crystal  system  theory  remark  segregation energy of Lu from the film's middle, negative if favorable [eV per Lu]
freestanding (001)-oriented monoclinic Hf$_{0.5}$Zr$_{0.5}$O$_{2}$ (P21/c) thin film with a thickness of 6 cation layers  Hf and Zr in alternate planes, 2×1 cell, bare, doped with 2 Lu for Hf and 1 O vacancy per 53 Å² cell, dopants in the second cation layer at the face with the lower vacuum level before doping  r²SCAN on r²SCAN+rVV10 geometries  the same calculation in r2SCAN+rVV10 missed its lab check  -0.087
freestanding (001)-oriented monoclinic HfO$_{2}$ (P21/c) thin film with a thickness of 6 cation layers  unpassivated slab, 2×1 in-plane supercell, 2 Lu in place of Hf and 1 missing O per 53 Å², dopants in the second cation plane  LDA on r²SCAN+rVV10 geometries  the same calculation in r2SCAN+rVV10 missed its lab check; includes a move of the O vacancy to the surface  -0.575